{"compound": "InAlSb2", "space_group": "R3m", "system": "Zn substituting for Al (site 2 of 2), 1 in 8", "method": "rVV10", "remark": "doubtful: it includes the strain energy of another functional's geometry", "substitutional energy [eV]": 0.4}
{"compound": "rhombohedral CoPt2Rh", "space_group": "R-3m", "system": "(11-20) slab, 4.0 Å slab", "method": "PBEsol", "surface energy γ [J/m2]": 2.5}
{"compound": "Zr2PdAu3", "space_group": "P4mm", "system": "neutral B interstitial, 24-atom cell", "method": "WC", "D(E) averaged from about 0.4 eV below to about 0.4 eV above EF [states/eV per atom]": 0.448}
{"compound": "monoclinic Al2Ga6NP7", "space_group": "Pm", "system": "neutral V_Ga (site 4 of 6), 32-site supercell", "method": "r2SCAN", "remark": "doubtful: the moment doesn't fit the electron count, so bands are partly filled on this k-mesh", "net spin magnetic moment per cell [μ_B]": 1.667, "highest spin magnetic moment among all atomic sites [μ_B]": 0.660}
{"compound": "Pd5AgZn4", "space_group": "P4/mmm", "system": "(110) surface, 8.2 Å film", "method": "r2SCAN+rVV10", "surface energy γ [J/m2]": 1.7}
{"compound": "PdTeO3", "space_group": "P21/m", "system": "sheet, 2 layers", "method": "HISS+SOC", "CBM effective mass [m0]": 1.10}
{"compound": "PdNi2InSb", "space_group": "P3m1", "system": "neutral In-on-Pd antisite, 30-atom cell, from the pure elements", "method": "r2SCAN+rVV10", "remark": "doubtful", "formation enthalpy [eV]": 0.5}
{"compound": "rhombohedral BaRh2Sb", "space_group": "R-3m", "system": "(11-20) slab, 9.0 Å slab", "method": "PBEsol", "calculated bandgap energy [eV]": 0.0}
{"compound": "orthorhombic CGe3Sn2", "space_group": "Imm2", "method": "PBEsol", "volume [Å^3/atom]": 22}
{"compound": "orthorhombic Ag2Cu", "space_group": "Fmmm", "system": "(001) slab, 16.4 Å slab", "method": "SevenNet-l3i5 (machine-learned potential)", "surface energy γ [J/m2]": 0.8}
{"compound": "orthorhombic LaRhSi2", "space_group": "Cmcm", "method": "PET-OMat-S (machine-learned potential)", "ΔEf [eV/atom]": -0.9}
{"compound": "orthorhombic AsBiSr", "space_group": "Cmcm", "system": "neutral V_Sr, pure-element reservoirs, 30-atom supercell", "method": "r2SCAN", "formation enthalpy [eV]": 3.7}
{"compound": "Mn2Pd6Ag", "space_group": "C2/m", "system": "(100) surface, 12.3 Å film", "method": "PET-OMat-S (machine-learned potential)", "remark": "not the ground state", "surface energy γ [J/m2]": 1.6}
{"compound": "hexagonal Al5Ba4GaSr", "space_group": "P-6m2", "system": "neutral V_Ba (14-fold site), 33-site supercell", "method": "PBEsol", "D(E) averaged from about 0.4 eV below to about 0.4 eV above EF [states/eV per atom]": 0.734}
{"compound": "trigonal Al2Ga4P3Sb3", "space_group": "P3m1", "system": "Si_Ga (site 2 of 4), 1 in every 12 substituted", "method": "MACE-MPA-0 (machine-learned potential)", "substitutional energy [eV]": 0.5}
{"compound": "RbZn4As3", "space_group": "P4/mmm", "system": "neutral Rb vacancy, 32-atom cell", "method": "r2SCAN", "remark": "doubtful: the result may have an error that comes from the set-up or the analysis", "average outward movement of the atoms coordinating the defect site [Å]": -0.008}